| Formula | Space group | Method | Remark | Maximum zone-center phonon frequency (no LO-TO splitting) [1/cm] |
|---|---|---|---|---|
| Mg2SnO4 | Cmc21 | DFT (PBEsol) | without LO-TO splitting | 678 |